Computed values

Q: What does r2SCAN+U give for Ag₃FeO₄ in I-42m?
A: The magnetisation μ0M is 0.30 T and the spin polarization ratio at the Fermi level is 99 %.

Task: estimate the DFT-r2SCAN result for Sc₂Co₃Sn in P6₃/mmc.
Answer: spectral reflectance R(λ) at 450 nm 53 %, spectral reflectance R(λ) at 550 nm 53 %, spectral reflectance R(λ) at 633 nm 59 % and spectral reflectance R(λ) at 650 nm 58 %

Q: What does DFT-r2SCAN give for ZrNbSnC in P-3m1?
A: The average QTAIM charge of Zr is 1.59 e, the average QTAIM charge of Nb is 1.28 e, the average QTAIM charge of Sn is -0.83 e and the average QTAIM charge of C is -2.04 e.

Q: What does DFT-r2SCAN give for Y2Pd6B in R-3m?
A: The unscreened Drude plasma energy is 3.21 eV, the minimum unscreened plasma energy over polarizations is 3.02 eV, the position of the lowest plasmon resonance is 10.79 eV, the solar energy absorption of an opaque layer is 46 %, the luminous transmittance of a 10 nm thick film is 23 % and the width of the hyperbolic region is 0.00 eV.

Q: What does DFT-r2SCAN give for KTiTaO₅ in Pnma?
A: The average QTAIM atomic volume of K is 20.3 Å3, the average QTAIM atomic volume of Ti is 7.1 Å3, the average QTAIM atomic volume of Ta is 9.5 Å3 and the average QTAIM atomic volume of O is 15.1 Å3.

Q: What does DFT-r2SCAN give for LiPd₃Ga in Cmcm?
A: The Im ε_inter at ħω = 0.5 eV is 43, the Im ε_inter at ħω = 0.75 eV is 35, the Im ε_inter at ħω = 1 eV is 32, the Im ε_inter at ħω = 1.25 eV is 24, the Im ε_inter at ħω = 1.5 eV is 18 and the Im ε_inter at ħω = 2 eV is 12.

Task: estimate the DFT-r2SCAN result for Mn3Pd12Pt in P4/mmm.
Answer: maximum ρλ over the transport axes 13.2 ×10⁻¹⁶ Ω m² and spin polarisation of the current 42 %

Task: estimate the DFT-r2SCAN result for Sc₃Co₆Si₂ in Im-3m.
Answer: Sc 3d electron count per atom (filled states) 1.9, occupied Sc 3d band center relative to the Fermi level -2.14 eV, Co 3d electron count per atom (filled states) 7.8, occupied Co 3d band center relative to the Fermi level -2.49 eV, Si 3p electron count per atom (filled states) 3.3 and occupied Si 3p band center relative to the Fermi level -4.05 eV

Task: estimate the DFT-r2SCAN result for HoNi4As2 in P42/mnm.
Answer: C_abs/V of a small sphere in water (400–700 nm) 21 μm²/μm³ and C_abs/V of a small sphere in water (700–1350 nm) 6.6 μm²/μm³

Q: What does DFT-HSE06 give for Sr3ZnPtO6 in R-3c?
A: The calculated band gap is 4.39 eV.

Task: estimate the r2SCAN shifted to the HSE06 gap result for In₄P₆N₁₂S in Cm.
Answer: n(0) 2.32, electronic part of the relative permittivity (εel) 5.41, refractive index n (λ = 589 nm) 2.39, birefringence in the long-wavelength limit 0.086, refractive-index anisotropy at 589 nm 0.277 and photon energy at which the direct absorption coefficient reaches 1 μm⁻¹ 1.77 eV

Q: What does r2SCAN + spin-orbit coupling give for CaLaCuS3 in Pnma?
A: The VB spin splitting is 0.00 meV, the valence-band spin-splitting coefficient α is 0.00 eV Å, the spin-orbit-induced spin splitting in the conduction band is 0.00 meV and the conduction-band spin-splitting constant α is 0.00 eV Å.

Q: What does r2SCAN+U give for Bi₂FeHfO₆ in P2₁/c?
A: The average QTAIM charge of Bi is 1.93 e, the average QTAIM charge of Fe is 1.48 e, the average QTAIM charge of Hf is 2.67 e and the average QTAIM charge of O is -1.33 e.

Q: What does DFT-r2SCAN give for Ba₃MgRu₂O₉ in P-3m1?
A: The calculated band gap is 1.20 eV.

Q: What does DFT-r2SCAN give for Hf₃CoNi₂Al₃ in P-62m (remark: metallic, and in good metals electrons carry most of the heat)?
A: The K/G is 2.33, the longitudinal sound velocity is 5.12 km/s, the S-wave velocity VS is 2.68 km/s, the average elastic wave velocity vm is 2.99 km/s, the ΘD is 358 K and the minimum lattice thermal conductivity κ_min is 0.94 W m-1 K-1.

Task: estimate the r2SCAN+rVV10 result for CaSbSe₂F in P4/nmm.
Answer: F 2p electron count per atom (filled states) 5.8 and occupied F 2p band center relative to the Fermi level -6.23 eV

Task: estimate the r2SCAN shifted to the HSE06 gap result for Li₂Sc₂PaSe₆ in C2/m.
Answer: n(0) 2.49, electronic part of the relative permittivity (εel) 6.22, refractive index n (λ = 589 nm) 2.49, birefringence in the long-wavelength limit 0.230, refractive-index anisotropy at 589 nm 0.163 and photon energy at which the direct absorption coefficient reaches 1 μm⁻¹ 1.68 eV

Task: estimate the DFT-r2SCAN result for CaZr(PO₄)₂ in Pnma.
Answer: energy above the ground-state hull 0.0 meV per atom, atomisation energy per atom 6.18 eV/atom and crystallographic density Dx 3.48 g/cm^3

Task: estimate the r2SCAN+rVV10 result for K₂CaCeSe₄ in P2/m.
Answer: mh* (17° from a*) 0.99 m_e, hole effective mass along the b axis 1.5 m_e and hole effective mass at 17° from the c axis 5.2 m_e

Q: What does DFT-r2SCAN give for Ni₈GaGe₂ in C2/m?
A: The density of states at the Fermi level is 0.72 per eV per atom.

Task: estimate the DFT-HSE06 result for U3Cu3Sb4 in I-43d.
Answer: calculated smallest valence-to-conduction band separation at the same k-point 0.49 eV

Q: What does DFT-r2SCAN give for Y₂NiRh₃Ge₄ in P-4m2?
A: The magnetisation μ0M is 0.065 T and the spin polarization ratio at the Fermi level is -10 %.

Q: What does r2SCAN + spin-orbit coupling give for Li4(OH)3I in P21/m?
A: The VB spin splitting is 0.00 meV, the valence-band spin-splitting coefficient α is 0.00 eV Å, the spin-orbit-induced spin splitting in the conduction band is 0.00 meV and the conduction-band spin-splitting constant α is 0.00 eV Å.

Task: estimate the DFT-r2SCAN result for TaNb₆Ni₆ in R-3m.
Answer: Ta 5d PDOS at EF (states/eV/Ta atom) 0.51, Nb 4d PDOS at EF (states/eV/Nb atom) 0.95 and Ni 3d PDOS at EF (states/eV/Ni atom) 0.72